PBEsol on rescaled r2SCAN geometries predicts that cleavage through a sheet of Pb on Cu sites in the (111) plane of Cu [Fm-3m] (4.52 Pb per nm² or 1 per 4 primitive cells of the plane, neutral cell, cut between atomic planes 2.06 Å apart) (remark: not checked against measurements) has a change in rigid work of separation per Pb atom relative to the pure crystal of -1.52 eV, a maximum traction under rigid separation (estimated at the r2SCAN peak-traction opening) of 16.2 GPa and a relative shift of the maximum traction from the pure-crystal value, estimated at the opening of maximum traction in r2SCAN of -31.7 %. DFT-r2SCAN predicts that cleavage fracture on a (111) plane decorated with Pb_Al substitutional defects in aluminium (Al) [No. 225] (3.63 Pb per nm² or 1 per 4 primitive cells of the plane, neutral cell, cut between atomic planes 2.30 Å apart) (remark: not checked against measurements) has a change in rigid work of separation per Pb atom relative to the pure crystal of -1.05 eV, a critical cleavage stress σc for rigid separation of 8.31 GPa and a relative shift of the maximum traction from the pure-crystal value of -39.0 %.